Computed values

compound	case	functional	remark	result
the first transition state in the aqueous cleavage of the Ge-O bond of GeH3-OH by HF with H3O⁺	3 further explicit waters, etchant at 1 mol/L, its parts already together, associative path; at this point: Ge-F forms and H transfer	ωB97M-V/SMD//B3LYP-D4	-	WBI(Ge–O_leaving) 0.45; charge of the central Ge in Knizia's intrinsic atomic orbital scheme 0.81 e; leaving-oxygen IAO charge -0.70 e; Wiberg bond order of the Ge–F bond being formed 0.22
amorphous SiO2 with 4.1 OH per nm²	reaction O-H* + MoCp2H2 → O-MoH(C5H5)2* + H2 (MoCp2H2 = bis(cyclopentadienyl)dihydridomolybdenum) at a full inhibitor layer of bis(dimethylamino)dimethylsilane (bound by SiMe2(NMe2)2 + H* → SiC4H12N* + C2H7N; 2.1 per nm²), 1.45 nm² cell, gas at 10 Pa	transition-state theory on optB88-vdW//r2SCAN+rVV10	not checked against measurements; one patch of a glass that a learned potential made; the separated products may be too high; the slab has a lower form; with estimated vibrations	E$_{A}$ (Arrhenius) for volatile product desorption at 250 °C 0.13 eV; lg(k$_{des}$/s⁻¹) for gaseous product desorption, T = 250 °C 11.0
rutile (001) TiO$_{2}$/ZrO$_{2}$ SL	1 and 3 cation planes in turn, stress-free, space group Cmmm, the ideal rutile cell's axes a ≤ b	LDA	the same calculation in PBEsol on the r2SCAN+rVV10 structure missed its lab check	optical dielectric constant ε$_{opt}$ (E ∥ a) 5.50; optical dielectric constant along the b axis 5.50; clamped-ion dielectric constant in the c direction 6.20
gaseous IrCl(OH)⁺	singlet, cation of: chloro(hydroxo)iridium	ωB97X-D3(BJ)	a ground state's spin is unsure	zero-point energy 0.388 eV
a-InGaZnO$_{4}$ cooled at a rate of 3 × 10¹² K/s	Zn atom (bonded to 4 O; to 5 O without the defect; 2.79 Å from the defect) at an O vacancy (charge 0; the missing O was bonded to 1 In, 1 Ga and 1 Zn; nearest metals In at 1.7 Å, Zn at 2.0 Å, Ga at 2.1 Å, Zn at 2.8 Å and Ga at 3.1 Å)	r2SCAN	such values missed their lab check; a learned potential made the glass; it may ionize in a larger cell	nuclear quadrupole coupling constant C_Q of ⁶⁷Zn 20.0 MHz; quadrupole asymmetry parameter η 0.73
gaseous SiF(OMe)3	name: fluorotrimethoxysilane	ωB97M-V without VV10//ωB97X-D3(BJ)	not checked against measurements	orientationally averaged static electronic polarizability 10.7 Å^3
amorphous Si2N2O	reaction Si-N + NH3 → Si-NH2 + H-N of one molecule with one Si-N bond, at one 1.79 Å bond picked for a low transition state, with the attacked Si bonded to 4 N, and the leaving N to 3 Si at angles of 93° and 156° to the bond	PBE0-D3(BJ) on r2SCAN+rVV10 geometries	barely checked against measurements; a learned potential made the glass; probably about 0.2 eV too low, to judge by coupled cluster on molecules	energy of the transition state with respect to the separated reactants (free molecule and glass) -0.07 eV; activation energy relative to the molecule's lowest-energy state next to the bond 0.42 eV
a-Si$_{4}$O$_{5}$N$_{2}$	one Xe atom	transition-state theory on r2SCAN+rVV10	not checked against measurements; a learned potential made the glass; uncertain by an order of magnitude or more; a real film may be far more permeable	base-10 logarithm of the dilute-gas permeability P in mol/(m s Pa) at 25 °C, median across 5 cells -92.1; base-10 logarithm of the dilute-gas permeability P in mol/(m s Pa) at 200 °C, median across 5 cells -63.4; base-10 logarithm of the dilute-gas permeability P in mol/(m s Pa) at 400 °C, median across 5 cells -48.8; base-10 logarithm of the dilute-gas permeability P in mol/(m s Pa) at 900 °C, median across 5 cells -34.1
fluorine impurity at the CSL Σ9 (221)[1-10] symmetric tilt boundary in fcc iridium	area per solute atom of 0.89 nm²	RPBE	the same calculation in r2SCAN missed its lab check	solute segregation energy to the lowest-energy site from a substitutional site in bulk Ir (negative if bound) -1.66 eV
elementary step Mo(OH)Cl$_{4}$* + H* → MoCl$_{4}$* + H$_{2}$O* on Mo(110)	-	optB88-vdW//rev-vdW-DF2	the same calculation in rev-vdW-DF2 missed its lab check; only an estimate, as no saddle converged	barrier height from the separately adsorbed reactants 0.91 eV
reaction Cu(CF3C(O)CC(CF3)O)(vtms)* → Cu(vtms)* + CF3C(O)CC(CF3)O* on Cu(111)	vtms: vinyltrimethylsilane, SiC5H12	rev-vdW-DF2	this method puts whole depositions too far uphill	reaction energy with each species adsorbed separately 0.21 eV
SiI$_{3}$N(C(CH$_{3}$)(NCH$_{3}$))(CH$_{3}$) fragment on Co–Si-terminated CoSi (100)	-	RPBE//rev-vdW-DF2	the same calculation in rev-vdW-DF2 missed its lab check; a lower, chelated state may have been missed; some starts fell apart, so it may be short-lived	adsorption energy E$_{ads}$ (negative = bound) 0.46 eV; formation energy against CH$_{4}$(g), NH$_{3}$(g), SiH$_{4}$(g), HI(g) and H$_{2}$(g) 3.77 eV
gaseous (cyclopentadienyl)trimethoxotitanium (TiCp(OMe)3)	Ti atom (bonded to 3 O and 5 C), isolated gas-phase molecule	r2SCAN ΔSCF on r2SCAN+rVV10 geometries	less sure for a transition metal in a compound	Ti 2p3/2 binding energy shift relative to Ti bonded to 4 Cl in gas-phase TiCl$_{4}$ -2.82 eV; initial-state contribution to the Ti 2p3/2 core-level shift relative to Ti bonded to 4 Cl in gas-phase TiCl$_{4}$ -2.61 eV; final-state contribution to the Ti 2p3/2 core-level shift relative to Ti bonded to 4 Cl in gas-phase TiCl$_{4}$ -0.21 eV
bare Ru(0001) surface	C atom (bonded to H and 2 C, and to Ru of the surface) of intact adsorbed (benzene)(1,3-cyclohexadiene)ruthenium, adsorbed at a surface density of 0.99 × 10¹⁴ per cm²	r2SCAN ΔSCF on r2SCAN+rVV10 geometries	its lab check passed, but had no case like this; partly dissociated, with a bond stretched by over 18%; at best metastable, as a reacted form is lower	carbon 1s electron binding energy below the Fermi level after calibration against a single experimental peak 283.66 eV
amorphous In-Zn oxide (In:Zn = 1:2)	Zn atom (neighbours O at 1.96, 1.99, 2.03, 2.11 and 2.20 Å; H at 2.16 Å; nearest metal In at 2.94 Å; 2.16 Å from the defect) at interstitial H (charge 0; as H on metal; nearest metals Zn at 2.2 Å, In at 2.5 Å, In at 2.6 Å, In at 2.9 Å and Zn at 3.0 Å)	r2SCAN	a learned potential made the glass; the structure isn't a minimum in HSE06; the isotropic part lacks core polarization; this form is never the stable one in HSE06	isotropic HFCC of ⁶⁷Zn -26.1 MHz; principal ⁶⁷Zn HFCC (smallest in magnitude) -21.8 MHz; ⁶⁷Zn hyperfine coupling A$_{yy}$ (intermediate-magnitude principal value) -26.9 MHz; ⁶⁷Zn HFC tensor principal value of greatest magnitude -29.6 MHz
Si$_{3}$N$_{4}$ (silicon nitride)	N PKA, β-Si$_{3}$N$_{4}$, 182-atom supercell, T = 0 K, single 24.8 eV recoil event, site not on a 3-fold axis, coordinated by 3 Si, initial velocity ≈3° from [11-20] and 60° from the vector to a bonded atom, N lying 2.5 Å along and 1.4 Å off the recoil line	r2SCAN molecular dynamics	-	time to peak potential energy 41.4 fs; PKA displacement magnitude Δr at maximum E$_{pot}$ 4.02 angstrom; d$_{min}$(N–N) reached in the cell 1.37 angstrom; minimum N–Si distance reached in the cell 1.52 angstrom; d$_{min}$(Si–Si) reached in the cell 2.69 angstrom